Simulation summary

hydroxylated wz-ZnO(0001) (5.6 μ-OH nm⁻²), Si atom (bonded to 2 N and 2 C, and to O of the surface) of intact adsorbed SiMe2(NMe2)2, 0.92 nm⁻² coverage | r²SCAN ΔSCF on r²SCAN+rVV10 geometries (remark: not checked against measurements; the slab has an unscreened polarization field; a bond of the surface opens) | ΔBE(Si 2p3/2) relative to Si bound to 2 N and 2 C in BDMADMS vapor: -1.37 eV | initial-state part of the Si 2p3/2 shift (relative to Si bonded to 2 N and 2 C in gaseous SiMe2(NMe2)2): -0.07 eV | final-state (screening) part of the Si 2p3/2 shift (relative to Si bonded to 2 N and 2 C in gaseous SiMe2(NMe2)2): -1.30 eV
hydroxylated α-cristobalite SiO₂(101) (single silanols, 4.9 OH/nm²), Si atom (in C2H6ClO3Si; bonded to O, C and Cl, and to O of the surface) of the adsorbed product of the step O-SiMe2Cl* + O3 → O-SiMeCl(OOOMe)* (earlier: SiMe2Cl2 binds at O-H and loses Cl as HCl), 0.61 nm⁻² coverage | HSE06 ΔSCF on r²SCAN+rVV10 geometries (remark: not checked against measurements; the product may have lower forms) | core-level Si 2p3/2 binding-energy shift (relative to Si bonded to 2 C and 2 Cl in gaseous SiMe2Cl2): 0.17 eV
clean AlN(101̄0) slab, Si atom (in H7NSi3; bonded to 3 H and N) of reacted trisilylamine (split into H7NSi3 (on N) and 2 × H (on Al)), 1.08 nm⁻² coverage | HSE06 ΔSCF on r²SCAN+rVV10 geometries (remark: not checked against measurements; other products may be lower) | ΔEB(Si 2p3/2) relative to gaseous SiH₃(NSi₂H₆) (reference Si bound to 3 H and N): -0.85 eV
hydroxylated hexagonal La₂O₃(0001) (10.0 OH/nm²), Si atom (in Cl5Si2; bonded to 3 Cl and Si, and to O of the surface) of the adsorbed product of the step O-H* + Si2Cl6 → O-Si(SiCl3)Cl2* + HCl (SiCl3 = trichlorosilyl), 0.83 nm⁻² coverage | r²SCAN ΔSCF on r²SCAN+rVV10 geometries (remark: not checked against measurements; one of several forms of this termination; the surface is metastable, as it has a lower form; the product may have lower forms; a little less sure, as it converged slowly) | Si 2p3/2 CLS vs. the Si site with 3 Cl and one Si as bonded neighbors in gas-phase Si₂Cl₆: -3.09 eV | core-hole screening contribution to the Si 2p3/2 binding energy shift with respect to Si bound to 3 Cl and another Si in gaseous Si₂Cl₆: -1.06 eV